phonons alone in r2SCAN, at 300 K predicts that orthorhombic Be2Ti3Ge2 [Immm] (spin-orbit: if heavy) has a resistivity due to phonon scattering at 300 K, calculated with the r2SCAN functional and any correction for spin-orbit interaction of 27.88 μΩ-cm and a r2SCAN electron mean free path at 300 K, including any spin-orbit correction of 6.1 nm.
the Boltzmann equation for a metal (on r2SCAN's electron-phonon coupling, with PBEsol's spin-orbit correction) gives anti-CdI2-type Ta2C (spin-orbit: if heavy) a resistivity due to phonon scattering at 300 K, calculated with the r2SCAN functional and any correction for spin-orbit interaction of 26.74 μΩ-cm, a r2SCAN electron-phonon resistivity at 300 K in the lowest-resistivity direction, including any SOC correction of 21.85 μΩ-cm, a ρ_max/ρ_min over directions (r2SCAN, SOC-corrected where applicable) of 1.38, a r2SCAN electron mean free path at 300 K, including any spin-orbit correction of 14.0 nm, an electron momentum relaxation time at 300 K (Drude model) of 24.6 fs and a ρ(300 K) for 8 nm × 8 nm wire (r2SCAN, SOC-corrected where applicable) of 55.1 μΩ-cm.
the Boltzmann equation for a metal (on r2SCAN's electron-phonon coupling, with PBEsol's spin-orbit correction) predicts that trigonal InZrHf2B4 [P3m1] (spin-orbit: if heavy) has a resistivity due to phonon scattering at 300 K, calculated with the r2SCAN functional and any correction for spin-orbit interaction of 24.79 μΩ-cm, a phonon contribution to the resistivity at T = 300 K along the best-conducting axis of 19.09 μΩ-cm, a resistivity anisotropy ρ_max/ρ_min of 3.22, a r2SCAN electron mean free path at 300 K, including any spin-orbit correction of 9.8 nm, a τ_Drude (300 K, r2SCAN, SOC-corrected where applicable) of 17.1 fs and a ρ(300 K) for 8 nm × 8 nm wire (r2SCAN, SOC-corrected where applicable) of 33.2 μΩ-cm.
phonons alone in r2SCAN, at 300 K gives cubic Al3Zr3N [Fd-3m] (spin-orbit: if heavy) a resistivity due to phonon scattering at 300 K, calculated with the r2SCAN functional and any correction for spin-orbit interaction of 74.14 μΩ-cm and a r2SCAN electron mean free path at 300 K, including any spin-orbit correction of 3.9 nm.